Crystal  Symmetry  System  Method  Remark  Result
C  Fd-3m  Mo on C's site, neutral, 2 unpaired electrons  HSE06  from a small supercell, whose images affect the defect strongly  Mo–C interatomic distance (4 closest C neighbours) 1.85 Å; stretching force constant between molybdenum and each of its 4 nearest carbon atoms 32.3 eV/Å²
a free-standing (100) film of 6 cation layers cut from rutile (P42/mnm) TiO2  -  2×2 cell, with 8 H2O taken up on each face per 54 Å² cell  LDA on r2SCAN+rVV10 geometries  not checked against measurements; some molecules are loosely bound and turn easily; sensitive to the arrangement of H  magnitude of the vacuum-level step across the film 0.02 eV
gaseous iodoethane (EtI)  -  C atom (bonded to 2 H, C and I), free molecule  r2SCAN ΔSCF on r2SCAN+rVV10 geometries  -  C 1s core-electron binding energy (CEBE) relative to vacuum after calibration to a single measured line 291.64 eV; C 1s CLS relative to C coordinated to 4 H in an isolated CH4 molecule 0.79 eV; C 1s XPS shift due to initial-state effects, relative to C with 4 bonded H neighbors in CH4 vapor 2.06 eV; final-state component ΔE_final of the C 1s shift from C bonded to 4 H in CH4 gas -1.27 eV
amorphous indium gallium oxide (1:2 In:Ga) with one O replaced by Cl  -  O site with d(O–Ga) = 1.82 Å and d(O–In) = 2.10, 2.21 Å in the defect-free cell  DD-PBE0  a learned potential made the glass; not checked against measurements; one site in one model; includes a lasting rearrangement of the glass  transition level ε(+1/-1) measured down from the CBM -0.13 eV
amorphous gallium zinc oxide (2:1 Ga:Zn) with one O replaced by N  -  in place of an O atom that had three Ga nearest neighbors at 1.84, 1.86 and 1.89 Å  HSE06  a learned potential made the glass; not checked against measurements, and a related check on crystals missed; one site in one model  transition level ε(+1/-1) measured from the VBM 1.54 eV
Zr adatom on freestanding O-doped divacancy graphene with 4 O atoms substituted at the vacancy edge  -  -  RPBE on r2SCAN+rVV10 geometries  the same calculation in r2SCAN+rVV10 missed its lab check; a lower state that displaces an atom of the sheet isn't counted  binding energy at the most stable site, relative to the free atom (positive = bound) 4.92 eV; energy of the lowest-energy site referenced to the adatom on the pristine sheet -3.53 eV
single N-for-O substitution in an amorphous oxide with cation composition In:Ga:Zn = 1:1:2  -  mean over sites, EF = Ec, versus ½N2 and ½O2  r2SCAN  a learned potential made the glass; not checked against measurements, and a related check on crystals missed  defect formation energy E^f[X^q] for q = +1 5.51 eV; defect formation energy E^f[X^q] for q = -1 3.86 eV
anatase TiO2 with 1 Y for Ti and 1 interstitial H in 8 formula units  -  lowest arrangement found, stress-free  r2SCAN+rVV10  this method missed its lab check; these methods wrongly put other TiO2 phases below rutile  ΔE_tot w.r.t. the rutile-type phase 4.8 meV per formula unit